First-principles data

At the DFT (r2SCAN) level, AgHg2InS4 (I-42m) shows a computed minimum vertical gap between the valence and conduction bands of 0.25 eV.
According to r²SCAN+U, GeMnO4 (Pmc2_1) (remark: the magnetic order is undecided) has a net magnetic moment μ of 0.50 μ_B/atom.
At the hybrid DFT (HSE06) level, α-Ba2F8Zr shows a computed energy band gap of 8.49 eV.
According to DFT (r2SCAN), Ag3CuGe2Si2Te12Zn4 (P1) has a G of 13 GPa and an E of 35 GPa.
At the DFT (r2SCAN) level, AgCa2Cu2LaO6 (P4/mmm) shows a calculated density of 5.88 g/cm3, a formation energy with respect to competing phases of 164 meV per atom, an E_coh of 4.97 eV per atom and a density of states at the Fermi level of 0.13 per eV per atom.
At the HSE06+D3 level, CF7N (P2_1/c) shows a volume per atom of 15.5 Å³/atom.
At the DFT (r2SCAN) level, the (11-20) surface of CdTiO3 (cadmium metatitanate) (R3c) shows a VBM depth below vacuum of 6.62 eV.
At the DFT (r2SCAN) level, the (111) surface of CRe2SiY (Cmcm) shows a surface energy σ of 2.24 J m⁻².